First-principles data

Formula & Space group & Case & Functional & Remark & Result \\
\hline
Pd2In & Pnma & - & r2SCAN + Boltzmann transport & this method missed its lab check & phonon-limited resistivity at 295 K (along a) 23.2 μΩ cm; phonon-limited resistivity at 295 K (along b) 9.89 μΩ cm; phonon-limited resistivity at 295 K (along c) 7.27 μΩ cm; phonon-limited resistivity at 295 K (averaged over directions) 10.7 μΩ cm \\
RuSi (ruthenium monosilicide) & Pm$\bar{3}$m & molybdenum incorporated on the silicon sublattice (Mo$_\text{Si}$), rich limits set by the pure elements or spontaneous vacancies, ignoring other compounds & optB86b-vdW on r2SCAN geometries & not checked against measurements & solution energy (Ru-rich, Mo from bulk Mo) 1.95 eV; solution energy (Si-rich, Mo from bulk Mo) 2.56 eV \\
rutile TiO$_{2}$ supercell (8 formula units) containing 1 oxygen vacancy and 2 Y substituting for Ti & - & lowest arrangement found, (101) film clamped to the lattice of SnO2, space group P1 & DFT (LDA) & not checked against measurements; the film keeps a shear from its dopants' order & strain imposed on the film's plane through the basal lattice constant (positive if tensile) 0.61 %; strain imposed on the film's plane through lattice constant c (positive if tensile) 2.96 % \\
tetragonal (P42/nmc) HfO$_{2}$ with S on 1.56% of the anion sites & - & stress-free, Hf32O63S cell & r2SCAN+rVV10 & this method missed its lab check; the tetragonal cell is distorted, and is tetragonal only on average; the cell is held, and may deform if free; functionals disagree widely & mean static permittivity (at fixed strain) 57.6; lowest principal static permittivity (at fixed strain) 18.0; middle principal static permittivity (at fixed strain) 39.3; highest principal static permittivity (at fixed strain) 115.5 \\
N dangling bond (backed by two Si) with S in place of the N near the interface of SiO2 on Si3N4 & - & 4.4 Å into the amorphous Si3N4 from interface 1 & HISS & one site in one model; the glass itself may hold the carrier; the same calculation in HSE06 missed its lab check & transition level above valence band of amorphous Si3N4 (+2/0) 0.60 eV \\
Ni$_{2}$Al$_{3}$ & P$\bar{3}$m1 & iron incorporated on the aluminum sublattice (Fe$_\text{Al}$), the lowest of the inequivalent sites, rich limits set by the pure elements or spontaneous vacancies, ignoring other compounds & optB86b-vdW on r2SCAN geometries & not checked against measurements & solution energy (Ni-rich, Fe from bulk Fe) 0.80 eV; solution energy (Al-rich, Fe from bulk Fe) 1.82 eV \\
amorphous In-Ga-Zn oxide (In:Ga:Zn = 1:4:1) & - & Zn atom (bonded to 5 O at 2.02 to 2.16 Å), defect-free, quenched sample 7 & LAK on r2SCAN geometries & such values missed their lab check; a learned potential made the glass & quadrupole coupling C_Q of ⁶⁷Zn 22.5 MHz \\
the aqueous equilibrium [Sr(C4H5O6)(H2O)7]⁺ ⇌ [Sr(C4H4O6)(H2O)6] + H2O + H⁺ & - & ligand, in any protonation state: L-tartrate & ωB97M-V/SMD//B3LYP-D4 with no outer waters and a literature proton hydration energy & this method missed its lab check; the method's mean absolute error on like measurements is 4.1 log units & pKa at 25 °C 1.0; standard Gibbs energy of reaction at 25 °C 5.8 kJ/mol \\
hydroxylated (0001)-oriented α-Al$_{2}$O$_{3}$ slab with 5.1 singly coordinated and 5.1 bridging OH groups per nm² & - & C atom (in C3H9Si; bonded to 3 H and Si; one of 3 alike) of the adsorbed product of the step O-H* + SiMe3(NMe2) → O-SiMe3* + HNMe2, coverage 0.73 per nm² & r2SCAN ΔSCF on r2SCAN+rVV10 geometries & not checked against measurements; the product may have lower forms & core-level C 1s binding-energy shift (relative to C bonded to 3 H and Si in gaseous SiMe3(NMe2)) -0.40 eV; initial-state part of the C 1s shift (relative to C bonded to 3 H and Si in gaseous SiMe3(NMe2)) 0.28 eV; final-state (screening) part of the C 1s shift (relative to C bonded to 3 H and Si in gaseous SiMe3(NMe2)) -0.68 eV \\
TiN(001)/a-Al$_{2}$O$_{3}$/TiN(001) stack & - & Al atom (bonded to 5 O at 1.82 to 2.11 Å and 1 N at 2.00 Å; bonded to the added O; 2.0 Å into the amorphous Al2O3 from the electrode's outer plane) at interstitial O (1.9 Å into the amorphous Al2O3 from the electrode's outer plane) in a stack & PBEsol ΔSCF on r2SCAN geometries & atoms' shifts narrowly missed their lab check; one small model of the interface; the stack has a lower, rebuilt form; includes a wider rearrangement of the stack; the oxide's binding energies are probably too high & core-level Al 2p binding energy (from the Fermi level, calibrated to one measured line) 75.18 eV \\
quartz (silica) & P3$_{2}$21 & pair made of gallium incorporated on the silicon sublattice and zirconium incorporated on the silicon sublattice (Ga$_\text{Si}$–Zr$_\text{Si}$), charge 0, spin 1/2, about C1 symmetry, nucleus: Zr with 4 O at 1.90 to 2.05 Å, part of the defect, 2.05 Å from the atom with the most spin & hybrid DFT (HSE06) & HSE06, which gave the structure, may spread the hole too far; the isotropic part lacks core polarization & axial ⁹¹Zr hyperfine coupling b (A∥ = a + 2b) -5.77 MHz \\
*CH$_{3}$ decomposition to *CH$_{2}$ + *H over Ru(10$\bar{1}$5) already covered by 7.4 CH$_{3}$/nm² & - & 1.35 nm² cell & harmonic transition-state theory on r2SCAN+rVV10//rev-vdW-DF2 & the same calculation in rev-vdW-DF2 missed its lab check on clean surfaces' barriers & log10 of the forward rate constant in s⁻¹ (200 °C) 9.6; log10 of the forward rate constant in s⁻¹ (300 °C) 10.2; log10 of the forward rate constant in s⁻¹ (400 °C) 10.6; log10 of the backward rate constant in s⁻¹ (300 °C, per site at unit coverages) 6.8 \\